Si(111) capped by a monolayer of H, one on each topmost Si, etch step H2O2(g) → H2O (near the surface, with no covalent bond to it) + O (on its neighbour Si and the site's own Si), with the surface's Si-Si (the named bond) parted (the first reaction of H2O2 near the Si-Si back bond of (*Si)2SiF2; once the site has reacted with 1 HF), surface area of 1.15 nm² per cell / HSE06-D3(BJ)//r2SCAN+rVV10 with a ωB97M-V cluster correction (remark: r2SCAN+rVV10 missed its lab check on barriers; another bond may react more easily) / activation energy from the adsorbed state: 0.87 eV / TS energy relative to separated reactants: 0.57 eV / activation energy of the reverse reaction: 6.02 eV / max_(i<j) (Ej − Ei) along the reaction path: 0.87 eV
hydroxylated monoclinic ZrO2(-111), with 4.5 bridging OH per nm², carrying the product of Mo(CO)6 → Mo(CO)5* + CO, reaction Mo(CO)5* + H2 → Mo(CO)4(H2)* + CO, A = 1.33 nm² per cell / rev-vdW-DF2//r2SCAN+rVV10 (remark: not checked against measurements; the ligand could probably leave far faster unaided) / activation barrier from the adsorbed state: 1.21 eV / TS energy relative to separated reactants: 1.05 eV
a-Si3N4 surface bearing 4.3 NH2 groups and 4.3 NH groups per nm², reaction CF3COOH → O2CCF3* + H* (opening one of the surface's Si-N bonds), A = 1.16 nm² per cell / r2SCAN+rVV10 (remark: this method missed its lab check on barriers; its edge-sharing tetrahedra may be unusually reactive; one patch of a glass that a learned potential made; the slab has a lower form) / activation barrier from the adsorbed state: 0.00 eV / TS energy relative to separated reactants: -0.96 eV / largest Ea from a path minimum: 0.43 eV
amorphous SiO2 with 4.1 OH per 100 Å² of surface, reaction [C2H3O2]* + Ru(EtCp)(dmpd) → dmpd* + [C2H3O2]Ru(EtCp)* (Ru(EtCp)(dmpd) = (2,4-dimethylpentadienyl)(ethylcyclopentadienyl)ruthenium) at a full inhibitor layer of acetic acid (bound by AcOH + OH* → C2H3O2* + H2O; 3.4 per nm²), A = 1.45 nm² per cell / optB88-vdW//r2SCAN+rVV10 (remark: not checked against measurements; a higher saddle may lie on the way; crowded by its periodic images; from a constrained structure, not a true saddle; one patch of a glass that a learned potential made; the slab has a lower form) / activation barrier from the adsorbed state: 2.94 eV
bare (-111) surface of monoclinic HfO2, etch step Cl2(g) → Cl (on 1 Hf and 1 O) + Cl (on 1 Hf) (Cl2 breaking its Cl-Cl bond), surface area of 1.31 nm² per cell / rev-vdW-DF2//r2SCAN+rVV10 (remark: not checked against measurements; a higher saddle may lie on the way; the saddle covers only a later part of the step) / activation energy from the adsorbed state: 0.32 eV / TS energy relative to separated reactants: -0.34 eV
bare Ru(0001) surface, reaction MoO2Cl2 → MoOCl2* + O* at a full inhibitor layer of acetic acid (bound by AcOH → C2H3O2* + ½ H2; 7.6 per nm²), A = 1.57 nm² per cell / r2SCAN+rVV10 (remark: not checked against measurements; the adsorbed precursor is ionized, so this holds only at about one per cell; the inhibitors move aside, over an unknown barrier) / activation barrier from the adsorbed state: 2.26 eV
Ge monolayer on Si(001)-(2×1), bare except at the reaction site, reaction SiHCl* → SiH* + Cl* (decomposition of an adsorbed fragment; the group's Cl moves to a surface Ge atom that is three or more bonds from its site) bridging neighbouring atoms of two dimers in one row (Ge and Ge), A = 2.36 nm² per surface cell / r2SCAN+rVV10 (remark: this method missed its lab check on barriers; a state with two lone dangling bonds may have a lower, spin-polarized form) / activation energy from the start of the reaction path: 1.02 eV / activation energy of the reverse reaction: 0.77 eV